Ca2Ti2SnO8 (space group C2/m) | HSE06 | a-axis lattice constant: 11.29 Å | b: 6.089 Å | c: 5.238 Å | crystal density: 4.184 g/cm3 | mean nearest-neighbor separation: 2.008 Å | β angle of the conventional unit cell: 111.3 °
Nb3Au (space group Pm-3n), platinum at the niobium position, 1/24 substitution | r²SCAN+SOC | DOS within ~0.4 eV of E_F: 1.014 states/eV per atom
ZrZn3 (space group P63/mmc), (0001)-oriented surface, t_film = 8.6 Å | r2SCAN | computed band-gap energy: 0.0 eV
Ba4SeSTe2 (space group Pmm2) | PET-OMAD-S (machine-learned potential) | formation energy from the elements: -1.9 eV/atom
Zr6AlGaP (space group P-6) | PBEsol | formation energy from the elements: -0.7 eV/atom
HfZr2MoC4 (space group P-1), germanium at the carbon position (next to 2 Hf, 1 Mo and 3 Zr), 1/16 substitution | HSE06 | substitution energy E_sub: 3.3 eV
RuSbAs (space group P21/c), (110) surface, 12.4 Å film | HISS+SOC (remark: doubtful) | computed E_g^dir: 0.532 eV
IrIn2 (space group I4/mcm), (101)-oriented surface, t_film = 8.5 Å | PBEsol | DOS within ~0.2 eV of E_F: 0.616 states/eV per atom
In4PAsSb2 (space group P-4m2), tin at the antimony position, 1/8 substitution | HSE06 | computed energy separation between the highest filled and lowest empty states: 0.000 eV | largest atomic spin magnetic moment: 0.223 μB
Hf2GaC (space group R3m), silicon at the gallium position, 1/7 substitution | HSE06 (remark: doubtful) | substitution energy E_sub: 0.1 eV
kesterite Cu2ZnSnS4, gold at the tin position, 1/4 substitution | TM (remark: doubtful: it includes the strain energy of another functional's geometry) | substitution energy E_sub: 2.3 eV
Li2GeF6 (space group P42/mnm), (100)-oriented surface, t_film = 9.2 Å | N12 | ionization potential (IP): 8.0 eV
Zr3PdHg4 (space group I4/mmm) | PBEsol | formation energy from the elements: -0.2 eV/atom
NaMoO3F (space group P21/m), (010)-oriented surface, t_film = 3.7 Å | PBEsol | γ_surf: 0.3 J m-2
body-centered cubic V, yttrium on a lattice site, 1/32 substitution | r2SCAN | DOS within ~0.4 eV of E_F: 1.530 states/eV per atom
cubic ZrN | MS1 | DOS within ~0.4 eV of E_F: 0.314 states/eV per atom
AuCu I, (101)-oriented surface, t_film = 19.9 Å | WC (remark: doubtful: it includes the strain energy of another functional's geometry) | γ_surf: 1.4 J m-2
Ti3MoWRh (space group I4/mmm) | r2SCAN | crystal density: 9.430 g/cm3 | mean nearest-neighbor separation: 2.715 Å | a-axis lattice constant: 4.421 Å | c: 18.96 Å | mean separation ⟨d⟩ between molybdenum and its 8 closest neighbors: 2.720 Å | mean separation ⟨d⟩ between tungsten and its 8 closest neighbors: 2.720 Å
Cs2K2HgAs2 (space group R-3m), neutral vacancy on the cesium sublattice, 28 atoms per supercell | HLE17 | largest atomic spin magnetic moment: 0.073 μB
CaHgBr2 (space group R-3m), (11-20) surface, 10.4 Å film | LDA | electron affinity (EA): 3.0 eV
B1 PbS, rhodium at the lead position, 1/16 substitution | r2SCAN (remark: doubtful) | total magnetization of the cell: 1 μB | largest atomic spin magnetic moment: 0.604 μB
HfZrTi2Ge2 (space group Fmm2) | r2SCAN | crystal density: 7.918 g/cm3 | mean nearest-neighbor separation: 2.727 Å | mean separation ⟨d⟩ between hafnium and its 5 closest neighbors: 2.786 Å | mean separation ⟨d⟩ between zirconium and its 5 closest neighbors: 2.786 Å
BaAu2Sn (space group R-3m), (10-10)-oriented surface, t_film = 8.2 Å | MACE-MPA-0 (machine-learned potential) | γ_surf: 0.5 J m-2
Pb2ZrNbO6 (space group R3m), Ag substituting for Pb (site 1 of 2), 1 in 8 | HSE06 | DOS within ~0.4 eV of E_F: 0.222 states/eV per atom